Simulation summary

chalcopyrite AlCuS₂, Ni on the Cu site (NiCu) by the study of a defect in DD-RSH-CAM (with r2SCAN's lattice and size correction) => DD-RSH-CAM donor transition level below the conduction band minimum 1.79 eV
cubic double perovskite TaAlSr₂O₆, Na on the Sr site (NaSr) by the study of a defect in DD-RSH-CAM (with r2SCAN's lattice and size correction) => DD-RSH-CAM donor transition level below the conduction band minimum 5.47 eV, defect acceptor level above the VBM (DD-RSH-CAM) 1.22 eV, deepest defect level from the nearest band edge (DD-RSH-CAM) 1.22 eV
ordered Ga₀.₇₅Al₀.₂₅N (#36), C on the N site (CN) by the study of a defect in DD-RSH-CAM (with r2SCAN+rVV10's lattice and size correction) => DD-RSH-CAM donor transition level below the conduction band minimum 3.51 eV, defect acceptor level above the VBM (DD-RSH-CAM) 1.52 eV, deepest defect level from the nearest band edge (DD-RSH-CAM) 1.52 eV
AgCdBeAlS4 (I-4), Pd on Ag's site by the study of a defect in DD-RSH-CAM (with r2SCAN+rVV10's lattice and size correction) => DD-RSH-CAM donor transition level below the conduction band minimum 3.08 eV, defect acceptor level above the VBM (DD-RSH-CAM) 2.93 eV, deepest defect level from the nearest band edge (DD-RSH-CAM) 0.87 eV
In2Si2O7 (C2/m), interstitial H by the study of a defect in DD-RSH-CAM (with r2SCAN's lattice and size correction) => DD-RSH-CAM donor transition level below the conduction band minimum 0.37 eV, defect acceptor level above the VBM (DD-RSH-CAM) 6.18 eV, deepest defect level from the nearest band edge (DD-RSH-CAM) 0.37 eV, H⁺ interstitial formation energy for EF at the top of the valence band (DD-RSH-CAM, chemical potential set by H₂ gas) -3.68 eV
orthorhombic Mo₃Y₂O₁₂ (#60), H at an interstitial site (Hᵢ) by the study of a defect in DD-RSH-CAM (with r2SCAN's lattice and size correction) => DD-RSH-CAM donor transition level below the conduction band minimum 2.98 eV, defect acceptor level above the VBM (DD-RSH-CAM) 7.78 eV, deepest defect level from the nearest band edge (DD-RSH-CAM) 2.98 eV, H⁺ interstitial formation energy for EF at the top of the valence band (DD-RSH-CAM, chemical potential set by H₂ gas) -4.33 eV
PbHfS3 (Pnma), S vacancy by the study of a defect in DD-RSH-CAM (with r2SCAN's lattice and size correction) => DD-RSH-CAM donor transition level below the conduction band minimum 0.76 eV, absolute offset of the deepest sulfur vacancy level from the nearest band edge with the DD-RSH-CAM hybrid functional 0.86 eV
BN (F-43m), C on N's site by the study of a defect in DD-RSH-CAM (with r2SCAN+rVV10's lattice and size correction) => DD-RSH-CAM donor transition level below the conduction band minimum 6.00 eV, defect acceptor level above the VBM (DD-RSH-CAM) 1.44 eV, deepest defect level from the nearest band edge (DD-RSH-CAM) 1.44 eV